Calculated properties

r2SCAN+rVV10 predicts that W_2 on α-cristobalite SiO2(101) with 4.9 Cl/nm² (remark: this method missed its lab check; reactions weren't searched for, so a lower one may exist) has an energy difference E(surface bonds broken) − E(lowest intact form) of -2.43 eV.